Calculated properties

r2SCAN+U run on ZnCrP2O7 in P-1 finished: occupation n_3d per Zn atom = 10, centre of gravity of the occupied Zn 3d states with respect to the top of the valence band = -6.59 eV, occupation n_3d per Cr atom = 4.4, centre of gravity of the occupied Cr 3d states with respect to the top of the valence band = -1.36 eV, occupation n_3p per P atom = 1.0, centre of gravity of the occupied P 3p states with respect to the top of the valence band = -7.56 eV
r2SCAN+U run on NiAsO2 in R-3m finished: occupation n_2p per O atom = 5.0, EF-referenced center of mass of the occupied O 2p partial DOS = -4.06 eV
r²SCAN run on Sc8InGa2 in Immm finished: occupation n_4s per Ga atom = 1.3, EF-referenced center of mass of the occupied Ga 4s partial DOS = -6.54 eV, occupation n_4p per Ga atom = 2.9, EF-referenced center of mass of the occupied Ga 4p partial DOS = -2.00 eV
r2SCAN+rVV10 run on Sc3Te4 in Cmmm finished: occupation n_3d per Sc atom = 1.8, EF-referenced center of mass of the occupied Sc 3d partial DOS = -3.09 eV, occupation n_5s per Te atom = 1.7, EF-referenced center of mass of the occupied Te 5s partial DOS = -11.95 eV, occupation n_5p per Te atom = 4.6, EF-referenced center of mass of the occupied Te 5p partial DOS = -3.56 eV
r2SCAN+rVV10 run on C13H13IO4S in P-1 finished: occupation n_2p per C atom = 2.7, centre of gravity of the occupied C 2p states with respect to the top of the valence band = -5.17 eV, occupation n_1s per H atom = 0.7, centre of gravity of the occupied H 1s states with respect to the top of the valence band = -5.63 eV, occupation n_2p per O atom = 4.5, centre of gravity of the occupied O 2p states with respect to the top of the valence band = -4.24 eV
r2SCAN+rVV10 run on Ag4AuBr5 in R3m finished: occupation n_4d per Ag atom = 9.9, centre of gravity of the occupied Ag 4d states with respect to the top of the valence band = -2.80 eV, occupation n_5d per Au atom = 9.8, centre of gravity of the occupied Au 5d states with respect to the top of the valence band = -2.65 eV, occupation n_4p per Br atom = 5.5, centre of gravity of the occupied Br 4p states with respect to the top of the valence band = -3.40 eV
r²SCAN run on BaSnGe in P3m1 finished: occupation n_4s per Ge atom = 1.6, centre of gravity of the occupied Ge 4s states with respect to the top of the valence band = -8.70 eV, occupation n_4p per Ge atom = 3.2, centre of gravity of the occupied Ge 4p states with respect to the top of the valence band = -2.94 eV
r²SCAN run on ordered Ba0.5Sr0.5PbO3 in Pmc21 finished: occupation n_5p per Ba atom = 5.9, centre of gravity of the occupied Ba 5p states with respect to the top of the valence band = -10.11 eV, occupation n_6s per Pb atom = 0.9, centre of gravity of the occupied Pb 6s states with respect to the top of the valence band = -6.69 eV, occupation n_6p per Pb atom = 0.9, centre of gravity of the occupied Pb 6p states with respect to the top of the valence band = -2.93 eV
r²SCAN run on NH4Ho(SO4)2·H2O in P21/c finished: occupation n_2p per N atom = 4.2, centre of gravity of the occupied N 2p states with respect to the top of the valence band = -6.72 eV, occupation n_1s per H atom = 0.4, centre of gravity of the occupied H 1s states with respect to the top of the valence band = -6.91 eV, occupation n_5d per Ho atom = 1.2, centre of gravity of the occupied Ho 5d states with respect to the top of the valence band = -4.10 eV
r²SCAN run on YZnNpO6 in P-31c finished: occupation n_4d per Y atom = 1.0, centre of gravity of the occupied Y 4d states with respect to the top of the valence band = -2.69 eV, occupation n_3d per Zn atom = 9.9, centre of gravity of the occupied Zn 3d states with respect to the top of the valence band = -4.45 eV, occupation n_6d per Np atom = 1.7, centre of gravity of the occupied Np 6d states with respect to the top of the valence band = -3.72 eV
r²SCAN run on Sc6In5Al in Cmmm finished: occupation n_3d per Sc atom = 1.9, EF-referenced center of mass of the occupied Sc 3d partial DOS = -1.45 eV, occupation n_5s per In atom = 1.1, EF-referenced center of mass of the occupied In 5s partial DOS = -5.97 eV, occupation n_5p per In atom = 2.5, EF-referenced center of mass of the occupied In 5p partial DOS = -2.56 eV
r²SCAN run on VMnIrAl in F-43m finished: occupation n_3p per Al atom = 2.5, EF-referenced center of mass of the occupied Al 3p partial DOS = -4.03 eV
r²SCAN run on La2Pd3Al5 in Ibam finished: occupation n_3p per Al atom = 2.1, EF-referenced center of mass of the occupied Al 3p partial DOS = -2.74 eV
r²SCAN run on RbNaRuO4 in P21/m finished: occupation n_4p per Rb atom = 6.0, centre of gravity of the occupied Rb 4p states with respect to the top of the valence band = -10.42 eV, occupation n_4d per Ru atom = 5.5, centre of gravity of the occupied Ru 4d states with respect to the top of the valence band = -5.72 eV, occupation n_2p per O atom = 4.8, centre of gravity of the occupied O 2p states with respect to the top of the valence band = -3.71 eV
r²SCAN run on Ca2AgGa in Amm2 finished: occupation n_4d per Ag atom = 9.9, EF-referenced center of mass of the occupied Ag 4d partial DOS = -5.11 eV, occupation n_4s per Ga atom = 1.7, EF-referenced center of mass of the occupied Ga 4s partial DOS = -5.94 eV, occupation n_4p per Ga atom = 3.2, EF-referenced center of mass of the occupied Ga 4p partial DOS = -1.45 eV
r²SCAN run on Na3BiO4 in P2/c finished: occupation n_6s per Bi atom = 1.0, centre of gravity of the occupied Bi 6s states with respect to the top of the valence band = -8.22 eV, occupation n_6p per Bi atom = 1.2, centre of gravity of the occupied Bi 6p states with respect to the top of the valence band = -3.33 eV, occupation n_2p per O atom = 5.1, centre of gravity of the occupied O 2p states with respect to the top of the valence band = -1.27 eV
r²SCAN run on CaTaSbO6 in P-31c finished: occupation n_5d per Ta atom = 2.3, centre of gravity of the occupied Ta 5d states with respect to the top of the valence band = -3.20 eV, occupation n_5s per Sb atom = 0.7, centre of gravity of the occupied Sb 5s states with respect to the top of the valence band = -7.20 eV, occupation n_5p per Sb atom = 1.0, centre of gravity of the occupied Sb 5p states with respect to the top of the valence band = -4.15 eV
r2SCAN+rVV10 run on CrSiSe3 in R-3 finished: occupation n_3d per Cr atom = 4.7, centre of gravity of the occupied Cr 3d states with respect to the top of the valence band = -1.83 eV, occupation n_3p per Si atom = 2.4, occupation n_4p per Se atom = 4.5, centre of gravity of the occupied Se 4p states with respect to the top of the valence band = -2.55 eV
r2SCAN+rVV10 run on BaAgAs in I41md finished: occupation n_5p per Ba atom = 6.0, centre of gravity of the occupied Ba 5p states with respect to the top of the valence band = -13.45 eV, occupation n_4d per Ag atom = 9.8, centre of gravity of the occupied Ag 4d states with respect to the top of the valence band = -4.82 eV, occupation n_4s per As atom = 1.8, centre of gravity of the occupied As 4s states with respect to the top of the valence band = -10.25 eV
r²SCAN run on Pt2RhSb in P4/mmm finished: occupation n_5p per Sb atom = 3.0, EF-referenced center of mass of the occupied Sb 5p partial DOS = -6.00 eV
r²SCAN run on Nb2AuZn in P21/m finished: occupation n_4d per Nb atom = 4.5, EF-referenced center of mass of the occupied Nb 4d partial DOS = -1.89 eV, occupation n_5d per Au atom = 9.5, EF-referenced center of mass of the occupied Au 5d partial DOS = -5.16 eV, occupation n_3d per Zn atom = 9.9, EF-referenced center of mass of the occupied Zn 3d partial DOS = -7.47 eV
r²SCAN run on Ac3V2N6 in I4/mmm finished: occupation n_2p per N atom = 3.9, EF-referenced center of mass of the occupied N 2p partial DOS = -3.65 eV
r2SCAN+U run on Rb2Mn(HPO4)(H2PO4)F2 in P21 finished: occupation n_4p per Rb atom = 6.0, centre of gravity of the occupied Rb 4p states with respect to the top of the valence band = -8.83 eV, occupation n_3d per Mn atom = 4.8, centre of gravity of the occupied Mn 3d states with respect to the top of the valence band = -3.56 eV, occupation n_1s per H atom = 0.4, centre of gravity of the occupied H 1s states with respect to the top of the valence band = -8.32 eV
r²SCAN run on Y4As2PS in P2/m finished: occupation n_4d per Y atom = 2.0, occupation n_4s per As atom = 1.5, EF-referenced center of mass of the occupied As 4s partial DOS = -11.15 eV, occupation n_4p per As atom = 4.0, EF-referenced center of mass of the occupied As 4p partial DOS = -3.01 eV, occupation n_3p per P atom = 4.0